bare Cu(111) versus amorphous SiO2 with 4.1 OH per nm², initial uptake of Hf(NO3)4 with no inhibitor, precursor at 10 Pa; transition-state theory on rev-vdW-DF2//r2SCAN+rVV10 (no better than guessing on published processes) (remark: this method missed its lab check on sticking probabilities; first steps on ideal surfaces, not a film's selectivity; one patch of a glass that a learned potential made; the slab has a lower form; this approach missed its lab check on selectivity; uptake on Cu(111) may be too high); log10 of the relative uptake rate on Cu(111) versus SiO$_2$ at 150 °C: 4.7; log10 of the relative uptake rate on Cu(111) versus SiO$_2$ at 250 °C: 5.0; log10 of the relative uptake rate on Cu(111) versus SiO$_2$ at 350 °C: 5.2